Compound, Symmetry, Case, Functional, Result
LaRuRhGa₂, I4̄m2, -, r²SCAN, 450 nm reflectance 44 %; 550 nm reflectance 58 %; 633 nm reflectance 58 %; 650 nm reflectance 58 %
BiScSbO₆, P3̄1c, -, r²SCAN, average Bader charge of Bi 2.29 e; average Bader charge of Sc 2.12 e; average Bader charge of Sb 3.05 e; average Bader charge of O -1.24 e
TiZnAl2, P4/mmm, -, r²SCAN, Ti 3d partial density of states at the Fermi level per eV per Ti atom 0.80; Zn 3d partial density of states at the Fermi level per eV per Zn atom 0.012; Al 3p partial density of states at the Fermi level per eV per Al atom 0.12
EuMoO₄Br, P1̄, 151Eu Mössbauer effect, r²SCAN, ⟨δ⟩ relative to EuF₃ -1.1 mm/s